First-principles data

Within PBE0-D3(BJ)/SMD//B3LYP-D4 with no outer waters, VO$_{2}$(C$_{3}$H$_{4}$O$_{4}$)(H$_{2}$O)$_{3}$+ + C$_{3}$H$_{4}$O$_{4}$ = VO(C$_{3}$H$_{3}$O$_{4}$)(C$_{3}$H$_{4}$O$_{4}$)(OH)+ + 3 H$_{2}$O (in water) (ligand, in any protonation state: malonate) (remark: not checked against measurements, and ωB97M-V/SMD's mean absolute error on binding constants is 9.3 log units) is found to have a log_10 K (25 °C) of -0.2.